Computed values

| Compound | Space group | System | Functional | Work function [eV] |
|---|---|---|---|---|
| (0001) Sr<sub>2</sub>Pd<sub>3</sub>Ge surface | R-3m | Sr termination above 3 Pd | r²SCAN | 2.03 |